Simulation summary

HSE06 predicts that the neutral Au vacancy in In$_{2}$AuNa$_{3}$ [Fd-3m, no. 227] (24-site supercell, all Δμ = 0 relative to the elemental phases) (remark: doubtful: it includes the strain energy of another functional's geometry) has an energy of formation of 1.5 eV.

r2SCAN predicts that the neutral Li vacancy in RhLiNa$_{2}$H$_{6}$ [P-3m1, no. 164] (60-site supercell, all Δμ = 0 relative to the elemental phases) has an energy of formation of 4.4 eV.